First-principles data

We ran HSE06, with r2SCAN's spin-orbit correction on CdZn$_{2}$TeSe$_{2}$ (space group Cc, #9) (light: lamp, lifetime: 1, gap: HSE06, bands: semilocal) and found that its theoretical cell absorber E$_{g}$ is 1.73 eV.
We ran HSE06, with r2SCAN's spin-orbit correction on ordered Cd$_{0.5}$Zn$_{0.5}$GeP$_{2}$ (space group I$\bar{4}$, #82) (light: 520, lifetime: 1, gap: HSE06, bands: semilocal) and found that its theoretical cell absorber E$_{g}$ is 1.86 eV.
When TeSe$_{2}$ (space group C2, #5) is calculated with HSE06, with r2SCAN's spin-orbit correction, the theoretical cell absorber E$_{g}$ is 1.08 eV.
When Li$_{2}$AgAsS$_{4}$ (space group I$\bar{4}$, #82) (light: 520, lifetime: 1, gap: HSE06, bands: semilocal, shift: -0.34) is calculated with HSE06, with r2SCAN's spin-orbit correction and a shift set by hand (remark: with an input set by hand), the theoretical cell absorber E$_{g}$ is 2.32 eV.
We ran HSE06, with r2SCAN's spin-orbit correction on Te$_{2}$S$_{6}$ (space group P2$_{1}$/c, #14) (light: 450, lifetime: 1, gap: HSE06, bands: semilocal) and found that its theoretical cell absorber E$_{g}$ is 2.21 eV.
We ran HSE06, with r2SCAN's spin-orbit correction on Ba$_{2}$AsI (space group R$\bar{3}$m, #166) (light: lamp, lifetime: 1, gap: HSE06, bands: semilocal) and found that its theoretical cell absorber E$_{g}$ is 1.87 eV.
When TlPbOI (space group C2/m, #12) (light: 405, lifetime: 1, gap: HSE06, bands: semilocal) is calculated with HSE06, with r2SCAN's spin-orbit correction, the theoretical cell absorber E$_{g}$ is 2.50 eV.
We ran HSE06, with r2SCAN's spin-orbit correction on Cu$_{2}$MgGeSe$_{4}$ (space group I$\bar{4}$, #82) (light: sun, lifetime: 1, gap: HSE06, bands: semilocal) and found that its theoretical cell absorber E$_{g}$ is 1.27 eV.